Task: estimate the r2SCAN meta-GGA result for Sr$_{3}$LaNb$_{3}$O$_{12}$ [R3, rhombohedral].
Answer: oxygen 2p occupation number per atom 5.0 and centre of gravity of the occupied O 2p states with respect to the top of the valence band -1.74 eV